monoclinic Y3Pt4Ga2 [C2/m] was studied in r2SCAN, where its number of electrons in occupied 4p states per Ga atom equals 2.3 and its band center ε_4p − EF of occupied Ga states equals -3.16 eV. Within r2SCAN, NpCu4Al8 [I4/mmm] is found to have a number of electrons in occupied 6d states per Np atom of 3.1, a band center ε_6d − EF of occupied Np states of -3.17 eV, a number of electrons in occupied 5f states per Np atom of 4.2, a band center ε_5f − EF of occupied Np states of -1.16 eV, a number of electrons in occupied 3d states per Cu atom of 9.7 and a band center ε_3d − EF of occupied Cu states of -4.28 eV.